DFT results

HSE06 hybrid DFT predicts that Ag2Cu3Zn (space group No. 123) has an electronic DOS in a window of about ±0.2 eV centered on the Fermi energy of 0.249 states/eV per atom.
r2SCAN-L predicts that TiV2RuN4 (space group P-3m1) has an electronic DOS in a window of about ±0.2 eV centered on the Fermi energy of 0.474 states/eV per atom.
r2SCAN meta-GGA predicts that Ag2BaLaSb2 (space group No. 164) has an electronic DOS in a window of about ±0.2 eV centered on the Fermi energy of 0.517 states/eV per atom, a direction-averaged Drude plasma frequency of 2.343 eV, an unscreened plasma energy in the basal plane of 2.820 eV, an unscreened plasma frequency along c of 0.754 eV, a direction-averaged ρλ of 33.88 10⁻¹⁶ Ω m² and an in-plane ρλ product of 23.68 10⁻¹⁶ Ω m².
MN15-L gives Ba2CuO3 (space group No. 71) an electronic DOS in a window of about ±0.2 eV centered on the Fermi energy of 0.110 states/eV per atom.
HSE06 hybrid DFT gives Ru3Si4W (space group No. 146) an electronic DOS in a window of about ±0.2 eV centered on the Fermi energy of 0.324 states/eV per atom, a polycrystalline shear modulus in the Voigt-Reuss-Hill approximation of 111.8 GPa, a Young's modulus E in the Hill approximation of 290.2 GPa, a c11 of 424.2 GPa, a c12 of 154.7 GPa and a c13 of 127.1 GPa.
HSE06 hybrid DFT predicts that cubic O3Re has an electronic DOS in a window of about ±0.2 eV centered on the Fermi energy of 0.173 states/eV per atom and an average vF of 10.86 10⁵ m/s.
r2SCAN+D3(BJ) gives 1T-PtSe2 (space group No. 164) (+1.5% uniaxial strain along [11-20], other dimensions held) an electronic DOS in a window of about ±0.2 eV centered on the Fermi energy of 0.138 states/eV per atom, a strain energy of 2.631 meV/atom, an applied uniaxial stress (σ > 0 for tension) of 2.660 GPa and an average vF of 3.412 10⁵ m/s.
optPBE-vdW gives Ag2Al3Ti (space group No. 6) an electronic DOS in a window of about ±0.2 eV centered on the Fermi energy of 0.394 states/eV per atom.
HSE12 predicts that BaLaMg4 (space group No. 216) has an electronic DOS in a window of about ±0.2 eV centered on the Fermi energy of 0.658 states/eV per atom.
HSE06 hybrid DFT predicts that MgPd2SrZn (space group No. 119) has an electronic DOS in a window of about ±0.2 eV centered on the Fermi energy of 0.289 states/eV per atom.
PBEsol+SOC gives SrCa2LaNi (space group P4/mmm) an electronic DOS in a window of about ±0.2 eV centered on the Fermi energy of 0.800 states/eV per atom.
r2SCAN meta-GGA gives Hf3Se2 (space group No. 139) (+1.5% uniaxial strain along [110], other dimensions held) an electronic DOS in a window of about ±0.2 eV centered on the Fermi energy of 0.297 states/eV per atom.
LDA (VWN) predicts that Cu2Ta3 (space group No. 139) has an electronic DOS in a window of about ±0.2 eV centered on the Fermi energy of 0.586 states/eV per atom.
DFT (PBEsol) gives GeNiPdSi (space group No. 31) (remark: doubtful) an electronic DOS in a window of about ±0.2 eV centered on the Fermi energy of 0.257 states/eV per atom.
LAK predicts that F6LiRbZn (space group No. 149) (-0.75% uniaxial strain along [0001]) (remark: doubtful: the average over energy may be far from the value at the Fermi level itself, and can even change the other way) has an electronic DOS in a window of about ±0.2 eV centered on the Fermi energy of 1.129 states/eV per atom.
r2SCAN+SOC predicts that HgPbSn2Te4 (space group P2/m) (remark: doubtful) has an electronic DOS in a window of about ±0.2 eV centered on the Fermi energy of 0.314 states/eV per atom.
rev-vdW-DF2 predicts that C4NbZr3 (space group No. 47) has an electronic DOS in a window of about ±0.2 eV centered on the Fermi energy of 0.244 states/eV per atom.
vdW-DF-C09 gives Cu3Mn (space group No. 166) (remark: not the ground state) an electronic DOS in a window of about ±0.2 eV centered on the Fermi energy of 0.642 states/eV per atom, an average vF of 3.677 10⁵ m/s, a spin polarisation of the electronic states near the Fermi level of -41.48 % and a maximum site-projected spin moment of 3.486 μ_B.
DFT-LDA predicts that ordered LaSe0.75S0.25 (space group No. 221) (on the lattice of Y4Se3S) (remark: doubtful: the k-mesh, or the interpolation on it, may be too coarse) has an electronic DOS in a window of about ±0.2 eV centered on the Fermi energy of 0.377 states/eV per atom.
HSE06+D3(BJ) predicts that S3TeVZr (space group No. 156) (on the lattice of HfZrS3Te) has an electronic DOS in a window of about ±0.2 eV centered on the Fermi energy of 0.186 states/eV per atom, a spin polarisation of the electronic states near the Fermi level of 46.01 % and a maximum site-projected spin moment of 1.805 μ_B.
MS1 gives F6NbZn (space group No. 149) (at 15 GPa) an electronic DOS in a window of about ±0.2 eV centered on the Fermi energy of 1.139 states/eV per atom.
HSE06 hybrid DFT gives HfMoZnZr (space group No. 99) an electronic DOS in a window of about ±0.2 eV centered on the Fermi energy of 0.724 states/eV per atom and an average vF of 4.451 10⁵ m/s.
DFT (PBEsol) predicts that In4BP4Bi (space group Imm2) has an electronic DOS in a window of about ±0.2 eV centered on the Fermi energy of 0.115 states/eV per atom.
DFT-LDA predicts that CuHfZn4 (space group No. 191) has an electronic DOS in a window of about ±0.2 eV centered on the Fermi energy of 0.396 states/eV per atom.
SCAN predicts that CsCl-type AgLa (space group No. 221) has an electronic DOS in a window of about ±0.2 eV centered on the Fermi energy of 0.721 states/eV per atom and an average vF of 5.997 10⁵ m/s.
WC predicts that AgInY4 (space group No. 123) has an electronic DOS in a window of about ±0.2 eV centered on the Fermi energy of 1.328 states/eV per atom.
r2SCAN meta-GGA gives Mg7Sn (space group Fm-3m) (remark: doubtful: the k-mesh, or the interpolation on it, may be too coarse) an electronic DOS in a window of about ±0.2 eV centered on the Fermi energy of 0.443 states/eV per atom.
DFT (PBEsol) gives CHgNiRh2 (space group No. 123) an electronic DOS in a window of about ±0.2 eV centered on the Fermi energy of 0.307 states/eV per atom, a polycrystalline shear modulus in the Voigt-Reuss-Hill approximation of 87.12 GPa, a Young's modulus E in the Hill approximation of 232.6 GPa, a c11 of 404.2 GPa, a c12 of 154.8 GPa and a c13 of 168.4 GPa.
HISS gives Ga2NSb (space group No. 26) an electronic DOS in a window of about ±0.2 eV centered on the Fermi energy of 0.100 states/eV per atom.
r2SCAN-L predicts that Zr2Ge (space group P4/nmm) has an electronic DOS in a window of about ±0.2 eV centered on the Fermi energy of 0.687 states/eV per atom.
GFN1-xTB (tight binding) gives CGe2 (space group No. 119) an electronic DOS in a window of about ±0.2 eV centered on the Fermi energy of 0.041 states/eV per atom.
DFT (PBEsol) predicts that CaLi2In (space group Fm-3m) has an electronic DOS in a window of about ±0.2 eV centered on the Fermi energy of 0.666 states/eV per atom, an average vF of 4.011 10⁵ m/s, a direction-averaged Drude plasma frequency of 4.067 eV and a direction-averaged ρλ of 14.15 10⁻¹⁶ Ω m².